Calculated properties

At the r²SCAN level, the (10$\bar{1}$2) facet of hexagonal CuLu$_{3}$Se$_{7}$Si (P6$_{3}$) shows a surface formation energy of 0.63 J/m^2.
Experimentally, Ba2In2O10SSi3 (orthorhombic) has a density of 4.837 g/cm³ (X-ray density). According to r²SCAN, orthorhombic Ba$_{2}$In$_{2}$O$_{10}$SSi$_{3}$ (Pca2$_{1}$) has a density of 4.80 g/cm³, a signed distance to the hull of all other phases (positive above) of -8 meV atom⁻¹ and an energy of cohesion of 5.76 eV/atom.
At the r²SCAN level, triclinic HKMg$_{2}$O$_{12}$RhSb$_{3}$ (P$\bar{1}$) shows a net magnetic moment μ of 0.00 μ_B/atom.
According to r²SCAN, the (130) facet of monoclinic HfMo$_{7}$ (C2/m) has a surface formation energy of 3.08 J/m^2.
At the r²SCAN level, tetragonal Ge$_{2}$IrPtTi$_{2}$ (P$\bar{4}$m2) shows a volume per atom of 17.4 Å3/atom.
According to r²SCAN, the (10$\bar{1}$0) facet of hexagonal HfN$_{4}$Ti$_{3}$ (P6$_{3}$/mmc) has a work function of 3.22 eV.
At the HSE level, In3TaO7 (C2221) shows a calculated E$_{gap}$ of 2.77 eV.
According to r2SCAN+rVV10, the (112) facet of tetragonal SiY (I4$_{1}$/amd) has a work function of 3.63 eV.